## ordered WSi0.75Ge1.25 (#44), pressurized to 5 GPa
r²SCAN results
mean atomic volume: 14.1 Å^3/atom

## MgCdPbZnSe4 (#82), +2% [110] uniaxial strain
HSE12s results
calculated minimum vertical band gap: 2.782 eV

## ordered BiSbS0.5Se0.5Te2 (#8)
DD-r²SCANH results
calculated minimum vertical band gap: 0.755 eV

## InAl2PAs2 (#119), pressurized to 3 GPa
DSH results
calculated bandgap energy: 2.07 eV

## Pt3TeS5 (#8)
rVV10 results
mean atomic volume: 20.7 Å^3/atom

## Mn2CoAl (F-43m), +3% biaxial strain in the (110) plane
rev-vdW-DF2 results
largest on-site spin moment: 3.128 Bohr magnetons

## ordered Sn0.5Ge0.5Se0.5Te0.5 (#160), pressurized to 0.5 GPa
PET-OMat-S (machine-learned potential) results
mean atomic volume: 28.0 Å^3/atom

## Cu2ZnSiSe4 (#121)
HSE06 results
remark: doubtful: it includes the strain energy of another functional's geometry
formation energy per atom: -0.54 eV/atom

## BiGaF6 (R-3), +0.5% biaxial strain in the (11-20) plane
HSE06 results
mean atomic volume: 16.6 Å^3/atom

## barium magnesium copper arsenide (Ba3Mg2Cu2As4) (#164)
HSE06 results
calculated minimum vertical band gap: 1.222 eV

## InGa2Al3P6 (P3m1)
PET-OMAD-S (machine-learned potential) results
mean atomic volume: 21.1 Å^3/atom

## SrPbSn2O6 (R3), +0.8% uniaxial strain along [0001]
r²SCAN results
static εr: 13.3

## BaCN2 (#166)
vdW-DF2 results
mean atomic volume: 21.4 Å^3/atom

## barium vanadium bismuth oxide (BaVBiO6) (#149)
PBEsol results
incompressibility: 83 GPa

## Sn3SiO8 (Immm)
PBEsol results
remark: without LO-TO splitting
highest-frequency Γ mode without LO–TO splitting: 797 cm⁻¹

## Ta4CN3 (P2/m)
MACE-MPA-0 (machine-learned potential) results
remark: without LO-TO splitting
highest-frequency Γ mode without LO–TO splitting: 677 cm⁻¹

## Sr2TiPbO6 (Fm-3m)
rSCAN results
calculated minimum vertical band gap: 2.422 eV

## ordered Cs2ZnSn0.5Si0.5 (#38)
SevenNet-l3i5 (machine-learned potential) results
remark: doubtful: it relaxed to a cell whose proportions differ from the given one's by over 8%
highest zone-center phonon frequency of the computed cell: 308.0 cm⁻¹
E_mix (ref. Cs2ZnSi and Cs2ZnSn, both Cmcm): 5.046 meV per atom

## cobalt aluminum germanide (Co4Al3Ge) (#123)
PBEsol results
lowest zone-center optical phonon frequency (negative if imaginary): 106.8 cm⁻¹

## CaZrHf2O7 (C2), +1% biaxial strain in the (001) plane
PBEsol results
lowest zone-center optical phonon frequency (negative if imaginary): 51.59 cm⁻¹

## Hf2TiCN2 (#44)
PBEsol results
unit-cell edge length a: 3.146 Å
b-axis lattice constant: 4.465 Å
cell parameter along the c axis: 9.430 Å
calculated density: 11.15 g/cm³
average nearest-neighbor distance: 2.198 Å

## Fe-Ga compound Fe5Ga (#12), +2.4% [010] uniaxial strain
r²SCAN results
total magnetic moment per atom: 2.11 Bohr magnetons per atom

## ordered Sc0.5Ga0.5N (#129)
PBEsol results
lowest zone-center optical phonon frequency (negative if imaginary): -87.07 cm⁻¹

## CsClF6 (#148), biaxial ε∥ = -0.8%, (0001) plane
DD-RSH-CAM+SOC results
calculated bandgap energy: 6.99 eV